Simulation summary

Cr2In4Se7S (Cm)
functional: DFT (r2SCAN)
volume: 25 Å³/atom